DFT results

Ta2CSe (P4/nmm) by DFT (r2SCAN) -> magnetic moment 0.00 μB/atom
Hg2Au2O7 (Fd-3m) by DFT (r2SCAN) -> magnetic moment 0.00 μB/atom
Ru2Pt3Au2 (No. 62) by DFT (r2SCAN) -> magnetic moment 0.00 μB/atom
Na2SiB3 (No. 166) by DFT (r2SCAN) -> magnetic moment 0.00 μB/atom
Pd4AuIn (No. 12) by DFT (r2SCAN) -> magnetic moment 0.00 μB/atom
BaCo2P4 (No. 139) by DFT (r2SCAN) (remark: the magnetic order is undecided) -> magnetic moment 0.00 μB/atom
NbCu2Au15In2 (C2/m) by hybrid DFT (HSE06) -> magnetic moment 0.02 μB/atom
CuAu-type NaBi by DFT (r2SCAN) -> magnetic moment 0.00 μB/atom